Computed values

- wurtzite gallium mononitride, Ga vacancy next to Al at the Ga position, charge -1, spin 1, about C1 symmetry, nucleus: Ga with 4 N at 1.92 to 1.96 Å, 1.92 Å from the atom with the most spin, the 2nd highest in isotropic coupling's size of 3 such: HSE (remark: the isotropic part lacks core polarization) isotropic ⁶⁹Ga hyperfine coupling a -51.3 MHz, axial ⁶⁹Ga hyperfine coupling b (A∥ = a + 2b) 0.53 MHz